With SOGGA, we obtain for Mg2ZnAl (space group Amm2) a bulk modulus of 57 GPa.
With LDA, we obtain for CaGeSe2 (space group Fd-3m) a bulk modulus of 63 GPa.